r2SCAN gives Ga-substituted 4H-SiC (P63mc, 2.78% of C atoms replaced, dopant density 1.3×10²¹ cm⁻³) (periodic neutral impurity centers of 3m symmetry, hexagonal site with a first shell of 4 Si, pristine r2SCAN lattice vectors, non-SOC calculation) (remark: not checked against measurements; another form is close in energy, and other methods may prefer it; the valence band edge is ill-defined) a computed mean energy of the third-lowest majority-spin impurity band in the gap (above the valence band edge) of 1.01 eV, a computed bottom of the third-lowest majority-spin impurity band in the gap (above the valence band edge) of 0.67 eV, a computed top of the third-lowest majority-spin impurity band in the gap (above the valence band edge) of 1.28 eV, a filling of the third-lowest majority-spin impurity band in the gap of 95 %, a share on Ga of the third-lowest majority-spin impurity band in the gap of 30 % and a share on Ga's neighbors of the third-lowest majority-spin impurity band in the gap of 24 %.
TASK on r2SCAN geometries gives In-substituted 4H-SiC (P63mc, 2.78% of C atoms replaced, dopant density 1.3×10²¹ cm⁻³) (periodic neutral impurity centers of 3m symmetry, hexagonal site with a first shell of 4 Si, pristine r2SCAN lattice vectors, non-SOC calculation) (remark: not checked against measurements; another form is close in energy, and other methods may prefer it) a computed mean energy of the third-lowest majority-spin impurity band in the gap (above the valence band edge) of 1.92 eV, a computed bottom of the third-lowest majority-spin impurity band in the gap (above the valence band edge) of 1.54 eV, a computed top of the third-lowest majority-spin impurity band in the gap (above the valence band edge) of 2.22 eV, a filling of the third-lowest majority-spin impurity band in the gap of 88 %, a share on In of the third-lowest majority-spin impurity band in the gap of 31 % and a share on In's neighbors of the third-lowest majority-spin impurity band in the gap of 25 %.